DFT results

With LDA, we obtain for V2MoZr3Si3 (Amm2, No. 38) a density of states within about 0.4 eV of the Fermi energy of 0.982 states/eV per atom, a near-E_F spin polarization of 7.92 % and a largest on-site spin moment of 0.640 μB.

Calculations on CoHfSi (Pnma, No. 62) with HSE yield a density of states within about 0.4 eV of the Fermi energy of 0.493 states/eV per atom.

Calculations on an Au_Ni center (site 4 of 4) in Ni4Co3Mn3 (P4mm, No. 99) (25% Au) with r²SCAN (remark: doubtful: it relaxed to a cell whose proportions differ from the given one's by over 8%) yield a density of states within about 0.4 eV of the Fermi energy of 0.680 states/eV per atom, a near-E_F spin polarization of -58.15 %, a total spin moment m_s of the cell of 19.68 μB and a largest on-site spin moment of 3.885 μB.

Calculations on a V_Ta^× center (next to 12 Ta and 2 Zn) in ZnTa8 (I4/mmm, No. 139) (27-atom cell) with GGA-PBEsol yield a density of states within about 0.4 eV of the Fermi energy of 1.017 states/eV per atom.

With rVV10, we obtain for a Pb_Nb center (site 3 of 3) in NbSe2 (P-6m2, No. 187) (1 in 12) a density of states within about 0.4 eV of the Fermi energy of 0.718 states/eV per atom.

With GGA-PBEsol, we obtain for a Sn_Ge center in Ti4GeN3 (P63/mmc, No. 194) (25% Sn) a density of states within about 0.4 eV of the Fermi energy of 0.456 states/eV per atom.

With rev-vdW-DF2, we obtain for GeSbTe3 (P21/m) a density of states within about 0.4 eV of the Fermi energy of 0.515 states/eV per atom.

With r²SCAN, we obtain for a neutral N vacancy (site 5 of 5) in Nb5WCN5 (Cm) (36-atom cell) a density of states within about 0.4 eV of the Fermi energy of 0.255 states/eV per atom.

With r²SCAN, we obtain for a neutral O interstitial in Sr2Zn3Ga4Ge (P-4m2) (30-atom cell) a density of states within about 0.4 eV of the Fermi energy of 0.287 states/eV per atom.

With BEEF-vdW, we obtain for a H_i^× center in ordered Sn0.5Ge0.5 (Cm, No. 8) (36-atom cell) a density of states within about 0.4 eV of the Fermi energy of 0.160 states/eV per atom.

With OFR2, we obtain for a N_C center (next to 3 V and 3 Zr) in V2Zr3C5 (C2/m, No. 12) (1 in 15) a density of states within about 0.4 eV of the Fermi energy of 0.375 states/eV per atom.

Calculations on GaPt2Mg4Si (P-6m2, No. 187) with GGA-PBEsol yield a density of states within about 0.4 eV of the Fermi energy of 0.188 states/eV per atom.